First-principles data

| crystal | symmetry | theory | enthalpy of formation [eV per atom] |
|---|---|---|---|
| MgZr3N4 | P63/mmc | r2SCAN meta-GGA | -1.8 |
| Ba12SrO6(O2)7 | I4/mmm | r2SCAN meta-GGA | -2.3 |